Computed values

r2SCAN on HSE06 geometries run on wurtzite AlN in P63mc, C on N's site next to O on N's site, charge -1, spin 1/2, about Cs symmetry, nucleus: Al with 4 N at 1.87 to 1.90 Å, 3.13 Å from the atom with the most spin, mean of 2 alike (remark: this charge is never the stable one) finished: ²⁷Al nuclear quadrupole coupling constant (NQCC) = 1.87 MHz, net unpaired spin inside the atomic Voronoi polyhedron = 0.010 electrons